Al$_7$BN$_8$ [Cm], C$_{\mathrm{B}}$, an ordered alloy by r²SCAN => no. of unpaired electrons for defect charge +1 0.0, no. of unpaired electrons for defect charge 0 1, no. of unpaired electrons for defect charge -1 0.0, on-site magnetic moment of C in the 0 charge state, integrated over the PAW sphere 0.46 Bohr magnetons
amorphous multicomponent oxide with In, Ga and Zn cations in a mole ratio of 4:2:3, Ga atom (bonded to 4 O; 3.08 Å from the defect) at interstitial H (charge -1; as a hydroxyl; nearest metals Zn at 2.5 Å, In at 2.7 Å, In at 2.7 Å, In at 2.9 Å and Ga at 3.1 Å) by r²SCAN (remark: such values missed their lab check; a learned potential made the glass; it may ionize in a larger cell; metals trap two of the electrons, and in HSE06 such forms are almost never as stable as charge +1) => ⁷¹Ga C_Q -23.7 MHz, η (EFG) 0.19
bare Ru(0001), reaction Ru(chd)(CO)3 → C9H7O3Ru* + H* (by C-H scission; Ru(chd)(CO)3 = tricarbonyl(1,3-cyclohexadiene)ruthenium) at a full inhibitor layer of butanethiol (bound by BuSH → C4H9S* + ½ H2; 5.7 per nm²), 1.57 nm² cell, gas at 10 Pa by transition-state theory on r2SCAN+rVV10 (remark: not checked against measurements; from a constrained structure, not a true saddle; with estimated vibrations) => base-10 logarithm of the Arrhenius A factor for reaction from the adsorbed precursor state in s⁻¹ at 250 °C 10.2, log10 of the rate constant from the adsorbed state in s⁻¹ at 250 °C -43.0
amorphous SiO2 with 4.1 OH per nm², tetrakis(tert-butoxo)hafnium adsorbed on a full inhibitor layer of trimethoxy(propyl)silane (bound by Si(nPr)(OMe)3 + H* → SiC5H13O2* + CH4O; 2.8 per nm²), less one molecule per cell,, 1.45 nm² cell, gas at 10 Pa by transition-state theory on optB88-vdW//r2SCAN+rVV10 (remark: not checked against measurements; crowded by its periodic images; one patch of a glass that a learned potential made; the slab has a lower form; with estimated vibrations) => log10(θ) at adsorption-desorption equilibrium for the intact molecule, 250 °C, reactions ignored -4.3
bond scission in adsorbed SiClOC(CH$_3$)(CHC(CH$_3$)(O)) yielding the adsorbates SiOC(CH$_3$)(CHC(CH$_3$)(O)) and Cl on the Si-terminated (011) facet of IrSi (cell edges b < a < c) by rev-vdW-DF2 (remark: this method missed its lab check) => activation energy (E$_a$) relative to the adsorbed reactant state 0.42 eV
monolayer MoS2, after replacing 11.5 S per nm² by Cl, removal of one surface atom as MoCl5(g), 1.40 nm² cell by rev-vdW-DF2//r2SCAN+rVV10 (remark: not checked against measurements; an upper bound) => energy cost of removal at the easiest site found, with any ligands abstracted from the surface 9.10 eV
cubic Sc2O3 [Ia-3], interstitial Na by DD-RSH-CAM (remark: this charge state isn't settled) => nearest-neighbour Na–O distance, charge state -1 2.18 angstrom, nearest-neighbour Na–O distance, charge state -2 2.19 angstrom
otherwise H-covered 4H-SiC(11-20), reaction Cl* + H* → HCl(g) (recombinative desorption) at two bonded surface atoms (Si-Cl and C-H), 1.07 nm² cell by HSE06-D3(BJ)//r2SCAN+rVV10 (remark: not checked against measurements) => ΔE$_{rxn}$ (separated products) 4.14 eV
O$_2$(ads) → 2 O(ads) on Rh(111) with 9.9 preadsorbed O atoms per nm², 1.01 nm² cell by rev-vdW-DF2 (remark: not checked against measurements; the layer rearranges into a higher form than its reference, and a lower one may exist; the search may have missed a lower arrangement of the layer) => reaction energy E$_{rxn}$, non-interacting separate adsorbates -1.20 eV
encounter complex of Rh(CH$_2$CHCH$_2$)(CO) and NH$_3$ en route to the oxidative-addition product RhH(CH$_2$CHCH$_2$)(NH$_2$)(CO) in the gas phase, singlet by ωB97X-D3(BJ) => entropy with respect to the infinitely separated reactants (298 K, 1 bar) -141.9 J/(mol K), net Hirshfeld charge on the first reactant moiety -0.21 e
BN [F-43m], interstitial B, charge +1, atom: B with 1 B at 1.43 Å and 2 N at 1.43 Å, part of the defect by PBEsol ΔSCF on r2SCAN geometries (remark: such values missed their lab check, which had only other elements) => B 1s binding energy shift with respect to the pristine bulk -0.79 eV
gas-phase reaction AsMe3 + HF → AsMe2F + CH4 by r2SCAN-D4//PBE0-D3(BJ) => enthalpy change of the reaction at 298 K -62.6 kJ/mol